Relaxed structures from a DFT study of amorphous Ti72Al18C10; melt-quenched

They can include metastable forms, forms that only their symmetry keeps from distorting, and reference structures, such as a clean host or a free molecule. Many lattices were held, and may come from another functional. Learned potentials proposed many of the starting structures, and made any amorphous part.

A cell of the glass (25 Al, 14 C and 101 Ti atoms), relaxed in PBEsol with its volume free:
140
Lattice="12.9423 0 0 0 12.9423 0 0 0 12.9423" pbc="T T T"
C 7.224 2.128 0.081
Ti 2.735 4.079 0.064
Ti 3.025 9.411 0.103
Ti 4.532 6.361 0.514
Ti 7.756 6.364 0.455
Ti 8.646 3.575 0.576
Ti 0.515 8.805 0.797
Ti 11.36 7.177 0.861
Ti 6.419 8.647 1.122
Ti 0.449 5.482 1.212
C 4.429 4.345 1.271
Ti 11.579 3.53 1.496
Ti 9.34 8.682 1.502
Al 9.881 11.31 1.506
Ti 10.851 0.927 1.645
Ti 12.664 11.45 1.622
Ti 3.512 11.984 1.596
Ti 1.322 0.671 1.714
Ti 4.137 2.234 1.708
Ti 6.765 11.307 1.689
Ti 2.533 7.332 2.137
Ti 7.156 2.1 2.169
Ti 6.308 4.81 2.218
Al 1.31 3.266 2.357
Ti 9.797 5.331 2.401
Al 4.241 9.521 2.461
Ti 3.443 4.707 3.038
Ti 1.642 9.824 3.022
Al 7.841 7.29 3.097
Al 0.055 7.467 3.09
Ti 11.618 9.703 3.177
Al 8.518 12.865 3.192
Al 5.514 0.232 3.326
Ti 5.318 7.063 3.327
Ti 9.709 2.55 3.431
Ti 12.564 1.612 3.671
Ti 12.14 4.958 3.742
Ti 2.944 1.396 3.784
Ti 11.3 12.221 3.775
C 3.43 6.593 3.904
Ti 10.307 7.489 3.908
Ti 5.433 3.093 4.01
Al 1.12 12.252 3.989
Ti 6.213 9.524 4.106
Ti 9.027 10.05 4.315
C 9.969 4.336 4.419
Ti 7.806 4.843 4.354
Ti 3.74 11.346 4.623
Ti 1.716 6.054 4.721
Ti 3.389 8.466 4.933
C 10.755 9.138 5.05
Al 1.25 3.369 5.059
Ti 7.303 1.493 5.265
C 5.335 7.891 5.316
Ti 7.044 11.786 5.404
Ti 4.681 5.772 5.527
Ti 9.797 0.391 5.553
Ti 11.457 3.125 5.588
Ti 12.488 8.178 5.616
Ti 7.289 7.545 5.734
Ti 10.087 5.838 5.827
C 7.56 9.697 5.793
Ti 4.833 0.668 6.016
Ti 2.119 0.816 6.011
Ti 3.777 3.149 5.966
Ti 1.363 10.43 5.99
Al 12.386 0.318 6.145
Ti 9.011 3.258 6.093
Ti 11.322 10.726 6.198
Al 6.323 3.677 6.448
Al 12.787 5.35 6.465
Ti 5.464 9.571 6.682
Ti 9.781 8.362 6.755
Al 1.722 7.445 7.004
Ti 2.375 4.762 7.423
Ti 8.519 10.563 7.463
Ti 3.629 11.777 7.595
Ti 0.56 2.347 7.729
Ti 7.707 5.502 7.722
Al 8.351 0.376 7.75
Al 10.664 1.923 7.916
Ti 10.583 4.569 7.925
Al 6.236 11.913 8.026
Al 11.94 7.133 8.197
Ti 0.094 9.61 8.242
Ti 1.01 12.422 8.217
Ti 3.182 1.712 8.333
Ti 4.441 7.088 8.296
Ti 2.82 9.434 8.268
Ti 5.888 1.655 8.359
Ti 10.987 12.225 8.405
Ti 8 3.015 8.527
Ti 7.31 7.775 8.562
Ti 5.047 4.358 8.662
Ti 12.739 4.591 9.123
C 3.303 5.406 9.112
C 2.792 12.775 9.225
C 6.064 6.201 9.344
Ti 10.553 9.249 9.325
Ti 5.252 9.932 9.449
Ti 1.7 6.635 9.554
Ti 9.629 6.551 9.576
Al 7.861 9.786 9.996
Ti 12.261 1.646 10.123
Ti 2.177 3.852 10.072
Ti 4.674 12.888 10.111
Al 9.586 0.998 10.244
Ti 9.845 3.736 10.243
C 11.168 5.296 10.397
Al 12.653 11.389 10.35
Ti 2.747 11.091 10.471
Ti 1.726 0.961 10.615
Ti 7.357 5.199 10.639
Ti 7.288 12.393 10.562
Al 3.618 8.243 10.709
Al 9.814 11.385 10.735
Al 4.442 2.572 10.811
Ti 4.397 5.605 10.879
Ti 7.269 2.254 10.958
Ti 12.006 7.167 11.037
Al 1.001 9.07 10.951
Ti 6.294 7.719 11.134
Ti 12.706 4.435 11.677
Ti 9.354 8.042 11.7
C 6.086 5.859 12.189
Ti 1.788 6.675 12.225
Ti 5.316 10.801 12.177
Al 10.702 2.355 12.256
Ti 10.125 5.428 12.302
Ti 11.553 12.779 12.35
Ti 3.217 0.69 12.504
Ti 11.346 9.859 12.462
Ti 8.151 10.284 12.525
C 3.322 11.436 12.513
Ti 1.217 11.655 12.624
C 6.994 11.989 12.64
Ti 0.371 2.035 12.802
Ti 5.857 3.811 12.807
Ti 8.532 0.454 12.939
Ti 5.763 0.695 12.876

A cell of the glass (25 Al, 14 C and 101 Ti atoms), relaxed in PBEsol with its volume free:
140
Lattice="12.9556 0 0 0 12.9556 0 0 0 12.9556" pbc="T T T"
C 9.565 12.919 0.113
Ti 11.407 0.976 0.322
Al 2.864 2.128 0.346
Ti 0.286 3.534 0.26
Ti 6.571 1.58 0.446
Ti 1.063 6.771 0.45
Ti 9.937 3.522 1.016
Al 4.829 3.801 0.988
Ti 6.392 8.926 0.966
Ti 2.801 12.197 0.97
Al 0.017 11.433 1.169
Ti 10.091 11.341 1.349
Al 5.448 11.775 1.39
Ti 5.949 6.124 1.631
C 7.594 7.36 1.602
Al 11.936 7.824 1.749
Ti 9.304 1.081 1.97
Al 11.838 5.202 2.034
Al 3.233 6.18 2.012
Ti 9.382 8.521 2.034
Ti 8.902 5.837 2.215
Al 4.439 1.318 2.323
Ti 1.402 8.768 2.309
Ti 1.562 1.016 2.403
Ti 1.823 3.802 2.402
Ti 4.134 9.402 2.397
Al 12.108 2.536 2.48
Ti 7.151 3.023 2.472
Ti 7.55 10.628 2.784
Ti 7.089 0.203 2.93
C 9.631 10.311 3.069
Ti 0.931 6.421 3.32
Ti 11.699 10.016 3.507
Ti 12.31 12.749 3.493
Ti 4.393 3.864 3.58
Ti 7.122 7.719 3.64
Ti 1.899 11.089 3.579
C 9.176 7.354 3.815
Ti 9.657 3.96 3.862
Ti 4.516 12.121 3.978
Ti 9.623 12.109 4.118
Ti 4.657 6.754 4.233
Ti 11.184 7.095 4.162
Ti 6.679 4.788 4.296
C 3.731 10.26 4.312
Ti 10.931 1.552 4.63
Ti 8.424 1.77 4.601
Ti 12.343 4.538 4.597
Ti 2.776 8.418 4.705
Ti 8.994 9.282 4.745
C 0.148 11.268 4.709
Ti 3.141 1.557 4.84
Al 5.823 1.734 4.774
Al 0.602 2.096 4.792
Ti 2.403 4.458 4.845
Ti 5.722 9.826 4.856
C 4.655 5.011 5.339
Ti 8.807 6.247 5.542
Ti 7.26 12.203 5.472
Ti 0.722 9.534 5.715
Al 0.864 6.606 6.025
Ti 11.573 11.548 6.081
Ti 1.244 12.535 6.07
Al 11.115 8.891 6.209
Ti 10.4 3.307 6.361
Ti 3.319 10.62 6.41
Ti 4.358 0.374 6.631
Ti 4.702 3.33 6.553
Ti 7.65 3.547 6.595
Al 4.614 8.104 6.632
Ti 0.629 3.907 6.802
Ti 6.199 5.868 6.762
Ti 9.648 0.571 6.851
Ti 3.376 5.727 6.946
Ti 11.35 5.819 6.866
Ti 7.212 8.64 7.047
Ti 9.075 10.722 7.226
Ti 12.289 1.405 7.324
C 7.979 6.756 7.444
C 7.97 12.477 7.431
Ti 7.067 1.375 7.75
Ti 2.355 2.087 7.716
Ti 6.173 11.484 7.672
Ti 9.605 7.866 8.039
Ti 2.335 8.183 8
Al 12.603 7.96 8.089
Ti 8.905 5.024 8.214
Ti 0.988 10.608 8.348
C 3.039 10.142 8.442
Al 11.627 3.747 8.742
Ti 0.829 5.619 8.712
Ti 11.428 12.171 8.726
Al 4.719 1.831 8.898
C 2.763 6.242 8.853
Ti 5.048 9.551 8.865
C 7.751 3.236 8.973
Ti 6.043 4.291 9.037
Ti 3.653 12.09 8.952
Ti 9.446 2.22 9.133
Ti 4.692 6.879 9.189
Ti 11.069 9.905 9.163
Al 0.991 0.236 9.294
Ti 8.588 12.574 9.418
Ti 3.223 4.266 9.471
Ti 7.419 6.967 9.509
Ti 8.066 9.818 9.585
Ti 10.995 6.17 9.756
Ti 0.78 2.965 10.238
Ti 11.569 1.099 10.336
Ti 2.83 9.446 10.378
Al 6.151 11.541 10.36
Ti 6.978 1.682 10.479
Ti 2.825 1.589 10.657
Ti 8.505 4.516 10.74
Ti 0.132 8.258 10.724
Ti 2.419 6.851 10.801
Al 9.778 8.165 10.842
Ti 12.788 11.156 11.113
Ti 6.037 8.533 11.234
Al 0.167 5.435 11.309
Al 2.437 11.89 11.257
Al 4.923 3.133 11.445
Ti 10.188 11.737 11.448
Ti 10.962 3.633 11.494
Ti 5.568 5.845 11.607
C 12.437 2.23 11.824
Al 4.797 0.196 11.908
Ti 9.064 1.651 11.96
Ti 0.794 0.742 12.317
Ti 4.435 10.438 12.285
Ti 2.775 4.75 12.358
Al 8.568 9.725 12.535
Ti 8.038 6.869 12.603
Ti 10.848 6.253 12.679
Ti 11.468 9.35 12.655
Ti 7.599 12.242 12.673
Ti 1.655 9.639 12.776
Ti 7.299 4.083 12.863
C 9.178 5.09 12.856
Ti 3.871 7.832 12.888

A cell of the glass (25 Al, 14 C and 101 Ti atoms), relaxed in PBEsol with its volume free:
140
Lattice="12.9404 0 0 0 12.9404 0 0 0 12.9404" pbc="T T T"
Ti 9.876 6.634 0.161
Ti 7.278 5.358 0.313
Ti 10.59 11.636 0.446
Ti 3.936 10.148 0.605
Ti 8.119 0.212 0.813
Ti 11.345 1.562 0.802
Ti 6.758 2.659 0.752
Ti 5.617 7.833 0.817
Ti 12.268 9.447 0.821
Al 4.087 2.412 0.868
Ti 12.348 4.534 0.881
Ti 3.202 12.79 1.165
Ti 6.674 10.508 1.35
Al 0.69 6.966 1.399
Ti 9.357 9.252 1.434
C 8.264 3.837 1.521
Ti 0.279 12.202 1.526
Ti 1.023 2.141 1.588
Ti 4.871 5.053 1.588
C 4.932 11.664 2.031
Ti 2.249 4.756 2.221
Ti 7.92 7.101 2.258
Ti 3.172 7.528 2.301
Ti 1.595 9.929 2.339
Ti 9.855 4.856 2.384
Ti 11.145 7.297 2.381
C 12.429 0.984 2.456
Ti 8.961 2.115 2.481
Ti 5.844 0.81 2.645
C 0.469 3.852 2.599
Al 8.794 11.507 2.773
Ti 4.862 9.444 3.089
Al 3.199 1.744 3.155
Al 11.789 2.794 3.217
Ti 7.113 4.121 3.249
C 3.773 5.775 3.227
Ti 11.516 10.493 3.195
Ti 10.801 0.263 3.516
Ti 3.33 11.8 3.64
C 7.336 2.028 3.748
Ti 12.638 5.423 3.704
Ti 0.805 0.475 4.035
C 10.576 6.047 3.986
Ti 5.493 6.739 3.968
Ti 0.277 8.203 4.044
Ti 6.175 11.426 3.997
Ti 7.308 9.022 4.108
Ti 4.27 4.044 4.243
Al 9.855 8.565 4.209
Ti 1.409 3.302 4.547
Ti 7.999 0.262 4.74
Ti 8.606 6.186 4.663
Ti 2.412 6.018 4.792
Al 0.828 10.806 4.821
Ti 2.798 8.872 4.867
C 4.304 10.572 4.911
Ti 10.518 4.279 5.132
Ti 9.418 10.97 5.179
Ti 5.955 1.981 5.331
Ti 8.563 2.793 5.33
Ti 3.254 1.2 5.656
C 1.214 1.553 5.733
Ti 11.119 6.883 5.883
Al 11.697 12.281 5.923
Ti 12.167 2.01 5.997
Al 6.588 4.616 6.024
Ti 5.217 9.152 6.042
Ti 11.435 9.611 6.054
Ti 5.041 12.254 6.246
Ti 12.735 4.755 6.509
Al 6.928 7.141 6.532
Al 4.351 6.344 6.56
Ti 2.998 10.888 6.604
Ti 0.766 7.186 6.702
Al 7.225 10.738 6.729
Ti 9.681 0.987 6.935
Ti 4.164 3.511 6.985
Ti 9.071 8.661 6.974
Ti 1.216 12.82 7.013
C 4.928 1.383 7.051
Ti 0.679 9.562 7.364
Ti 7.041 0.509 7.458
Ti 1.761 2.488 7.496
Ti 9.115 5.648 7.488
Al 10.576 3.433 7.652
Ti 2.989 8.409 7.815
Ti 9.659 11.344 7.755
Ti 1.98 5.286 7.884
Ti 7.862 3.169 8.283
Ti 3.656 0.457 8.449
Ti 4.911 10.724 8.596
Ti 12.424 11.47 8.572
Ti 5.819 5.292 8.706
Ti 11.99 6.215 8.694
Al 5.473 8.197 8.72
Ti 11.555 0.936 8.832
Ti 11.197 9.019 8.854
Ti 5.386 2.409 9.06
Al 12.855 3.505 9.051
Al 7.742 7.229 9.157
Al 2.129 10.894 9.274
Ti 7.963 9.947 9.448
Ti 8.714 0.432 9.537
Ti 1.213 0.76 9.745
Ti 1.175 7.904 9.685
Al 3.506 6.306 9.831
Ti 2.796 3.442 9.863
C 6.621 3.844 9.903
Ti 6.207 12.599 10.051
Ti 10.147 2.827 10.187
Al 9.959 7.088 10.274
Al 10.403 11.427 10.333
Ti 8.205 4.999 10.61
Al 0.943 5.381 10.805
Ti 3.566 8.99 10.765
Ti 12.72 10.046 10.949
Ti 7.344 2.285 11.108
Ti 5.802 6.956 11.057
Ti 4.313 1.522 11.203
Ti 5.965 9.819 11.225
Ti 4.013 11.718 11.172
Al 11.207 4.998 11.269
Ti 12.364 0.026 11.535
Ti 5.183 4.237 11.484
C 7.59 0.226 11.574
Ti 12.764 2.745 11.619
Ti 9.697 0.804 11.813
Ti 12.269 7.427 11.754
Al 10.225 9.261 11.775
Ti 8.129 11.193 11.897
Ti 7.905 7.979 12.093
Ti 1.909 1.12 12.203
Ti 1.666 11.312 12.202
Al 2.324 3.832 12.518
Ti 3.195 6.435 12.572
Al 1.676 8.669 12.628
C 12.59 11.243 12.719
Ti 9.493 3.494 12.814
C 5.235 5.986 12.754
Ti 5.753 12.739 12.901
